Sn3Pt2S8Se2 (P3m1), As substituting for S (site 5 of 8), 1 in 24 by HSE06+D3(BJ) -> calculated largest spacing between adjacent energy levels near the Fermi level 0.409 eV, calculated E_gap (HOMO-LUMO) 0.000 eV
Ca2Ir4InGe3 (P-4m2, #115) by DFT-PBEsol -> bulk elastic modulus 142 GPa
Mg2BeRh5B2 (P4/mbm, #127) by DFT-PBEsol -> lattice parameter along the a axis 9.113 Å, unit-cell parameter c 2.852 Å
InGa3P2As2 (Pmm2), neutral P vacancy (next to 2 Ga and 2 In), 32-atom cell by hybrid DFT (HSE06) (remark: doubtful: a hybrid seldom loses a moment, so this one has probably kept a false state from its start) -> calculated largest spacing between adjacent energy levels near the Fermi level 0.811 eV, calculated E_gap (HOMO-LUMO) 0.000 eV, total spin magnetic moment of the cell 0.000 μB, maximum local spin moment 0.000 μB
Sr4Al3In (Pm) by DFT-PBEsol (remark: doubtful: the cell and its end members may not have kept one structure) -> alloy formation enthalpy from the R-3m parent compounds SrAl and SrIn 11.97 meV atom⁻¹
SrWO4 (strontium tungstate) (C2/c, #15), substitutional K impurity at the Sr site, 1 of 4 replaced by DFT (r2SCAN) -> lattice parameter along the a axis 7.728 Å, lattice parameter b 11.96 Å, unit-cell parameter c 5.449 Å, ⟨dNN⟩ (dopant site, 8-fold coordination) 2.702 Å, change in average atomic volume 1.955 %
rock salt lead(II) telluride, substitutional Hf impurity at the Pb site, 1 of 16 replaced by DFT (r2SCAN) (remark: doubtful: the moment doesn't fit the electron count, so bands are partly filled on this k-mesh) -> total spin magnetic moment of the cell 0.820 μB, maximum local spin moment 0.130 μB
rutile stannic oxide, substitutional Te impurity at the Sn site, 1 of 8 replaced by hybrid DFT (HSE06) -> ΔE_sub 3.50 eV
Y3Sc2InN6 (P2/m, #10), neutral In-on-Sc antisite, supercell of 24 atoms by GW (G0W0@PBE) -> calculated largest spacing between adjacent energy levels near the Fermi level 1.379 eV, calculated E_gap (HOMO-LUMO) 1.379 eV
La6IrTe2 (P31m, #157), substitutional P impurity at the Te site, 1 of 6 replaced by rev-vdW-DF2 -> density of states N(E) averaged over approximately EF ± 0.4 eV 0.995 states/eV per atom
Rh7Co (Fm-3m, #225), substitutional Fe impurity at the Co site, 1 of 4 replaced by DFT (r2SCAN) (remark: not the ground state) -> ΔE_sub -0.55 eV
(11-20)-oriented PtAu2 surface (P-3m1, #164), d_slab = 5.7 Å by DFT (r2SCAN) -> workfunction 5.15 eV